Computed values

Crystal, Symmetry, Theory, Result
triclinic K7Ag3O8, P1, r2SCAN shifted to the HSE06 gap, calculated excess of the optical onset over the energy gap 0.16 eV; threshold energy for direct absorption of 10 per micrometer 2.99 eV; α_dir(589 nm) 0.00 per μm; ideal solar conversion efficiency of a 0.5 micron thick PV cell without phonon-assisted absorption 6.6 %
BaNiB2O5, P1, hybrid DFT (HSE06), calculated min. direct gap 4.36 eV
Li3Ti3VO8, C2/m, r2SCAN+U, average electron effective mass 2.50 mₑ
ZrS, P63/mmc, DFT (r2SCAN), compression modulus 146 GPa
monoclinic NiPtTe4, P2/m, r2SCAN+rVV10, ε′(633 nm) -12; imaginary permittivity ε″ at 633 nm 27
YRhGe, P-62m, DFT (r2SCAN), Y-site Vzz -0.72 ×10²¹ V/m²; asymmetry parameter of the electric field gradient at Y 0.59; Rh-site Vzz 1.89 ×10²¹ V/m²; asymmetry parameter of the electric field gradient at Rh 0.83
monoclinic Tb(NO3)3, P21/c, r2SCAN+rVV10, average electron effective mass 3.80 mₑ
tetragonal manganese disilicide, P4/mmm, DFT (r2SCAN), "CIE L* 72; CIE 1976 a* coordinate 1; CIELAB b* (+ yellow, − blue) 1; C*ab 1"
cubic LaYPt4, F-43m, DFT (r2SCAN), ε′(633 nm) 2.1; imaginary permittivity ε″ at 633 nm 32
hexagonal Zr6RhSb2, P-62m, DFT (r2SCAN), compression modulus 124 GPa
orthorhombic CsPtS2, Cmcm, hybrid DFT (HSE06), maximum absolute site-projected moment within Pt spheres 0.27 Bohr magnetons; maximum absolute site-projected moment within S spheres 0.21 Bohr magnetons
orthorhombic manganese(II) selenite, Pnma, r2SCAN + spin-orbit coupling, anisotropy constant K 0.083 MJ/m³; MCA energy 0.032 meV per magnetic atom